{"compound": "ZrTi₇N₄", "space_group": "Amm2", "system": "-3% uniaxial strain parallel to [001]", "method": "PBE", "minimum optical phonon frequency ω_min at the Γ point (imaginary modes negative) [1/cm]": 70.72}
{"compound": "rutile GeO₂", "system": "+2% equibiaxial strain in (100)", "method": "PBE", "minimum optical phonon frequency ω_min at the Γ point (imaginary modes negative) [1/cm]": 169.9}
{"compound": "Ir₃CdN", "space_group": "Pm3̄m", "method": "PET-OMat-S (machine-learned potential)", "minimum optical phonon frequency ω_min at the Γ point (imaginary modes negative) [1/cm]": -126.0}
{"compound": "TiMoAl₄", "space_group": "Amm2", "method": "MACE-MPA-0 (machine-learned potential)", "minimum optical phonon frequency ω_min at the Γ point (imaginary modes negative) [1/cm]": 148.5}
{"compound": "Ga₃AlN₃Sb", "space_group": "P3m1", "method": "MACE-MPA-0 (machine-learned potential)", "minimum optical phonon frequency ω_min at the Γ point (imaginary modes negative) [1/cm]": 38.93}
{"compound": "KMgSb", "space_group": "P4/nmm", "system": "-4.5% equibiaxial strain in (110)", "method": "LDA", "minimum optical phonon frequency ω_min at the Γ point (imaginary modes negative) [1/cm]": 77.46}
{"compound": "anatase (TiO₂)", "method": "PBE", "minimum optical phonon frequency ω_min at the Γ point (imaginary modes negative) [1/cm]": 115.1}
{"compound": "hexagonal-diamond Ge", "system": "P = 4.5 GPa", "method": "Tersoff (force field)", "minimum optical phonon frequency ω_min at the Γ point (imaginary modes negative) [1/cm]": 112.0}
{"compound": "rock-salt HfC", "space_group": "Fm3̄m", "system": "+1% equibiaxial strain in (001)", "method": "RPBE", "minimum optical phonon frequency ω_min at the Γ point (imaginary modes negative) [1/cm]": 399.0}
{"compound": "In₂PAs", "space_group": "P4̄m2", "system": "+1.2% shear, axes [110] and [001]", "method": "PBEsol", "minimum optical phonon frequency ω_min at the Γ point (imaginary modes negative) [1/cm]": 55.82}
{"compound": "fct FePt", "system": "-1.6% equibiaxial strain in (001)", "method": "PBE", "minimum optical phonon frequency ω_min at the Γ point (imaginary modes negative) [1/cm]": 156.2}
{"compound": "NaBiHf₂O₆", "space_group": "P4/mmm", "method": "PBEsol", "minimum optical phonon frequency ω_min at the Γ point (imaginary modes negative) [1/cm]": -155.7}
{"compound": "WTe₂", "system": "sheet, ε_biax = +2% in plane", "method": "PBEsol", "minimum optical phonon frequency ω_min at the Γ point (imaginary modes negative) [1/cm]": 121.0}
{"compound": "CrAl₂B₆", "space_group": "R3̄m", "method": "MACE-MPA-0 (machine-learned potential)", "minimum optical phonon frequency ω_min at the Γ point (imaginary modes negative) [1/cm]": 192.7}
{"compound": "MoSnS₄", "space_group": "P4̄m2", "method": "LDA", "minimum optical phonon frequency ω_min at the Γ point (imaginary modes negative) [1/cm]": 81.20}
{"compound": "BaAg₂O₂", "space_group": "P3̄m1", "method": "SevenNet-l3i5 (machine-learned potential)", "minimum optical phonon frequency ω_min at the Γ point (imaginary modes negative) [1/cm]": 38.94}
{"compound": "ZnSnO₃", "space_group": "C2/m", "method": "MACE-MPA-0 (machine-learned potential)", "minimum optical phonon frequency ω_min at the Γ point (imaginary modes negative) [1/cm]": 71.80}
{"compound": "MgTiAgTl", "space_group": "F4̄3m", "method": "PET-OMat-S (machine-learned potential)", "minimum optical phonon frequency ω_min at the Γ point (imaginary modes negative) [1/cm]": 83.64}
{"compound": "NbZr₂O₆", "space_group": "P3̄m1", "method": "PBEsol", "minimum optical phonon frequency ω_min at the Γ point (imaginary modes negative) [1/cm]": 112.3}
{"compound": "ZrC", "space_group": "P6₃/mmc", "method": "PET-OMat-S (machine-learned potential)", "minimum optical phonon frequency ω_min at the Γ point (imaginary modes negative) [1/cm]": 200.2}
{"compound": "Ag₂GaAlO₄", "space_group": "P3̄m1", "method": "SevenNet-l3i5 (machine-learned potential)", "minimum optical phonon frequency ω_min at the Γ point (imaginary modes negative) [1/cm]": 41.18}
{"compound": "TiGe₂O₆", "space_group": "C222", "method": "MACE-MPA-0 (machine-learned potential)", "minimum optical phonon frequency ω_min at the Γ point (imaginary modes negative) [1/cm]": -74.90}
{"compound": "Mo₄Se₇Te", "space_group": "Pm", "method": "GFN1-xTB (tight binding)", "remark": "doubtful: it relaxed to a cell whose proportions differ from the given one's by over 8%", "minimum optical phonon frequency ω_min at the Γ point (imaginary modes negative) [1/cm]": 26.07}
{"compound": "ReNiPt4Ga2", "space_group": "R-3m", "method": "PET-OMat-S (machine-learned potential)", "minimum optical phonon frequency ω_min at the Γ point (imaginary modes negative) [1/cm]": 29.31}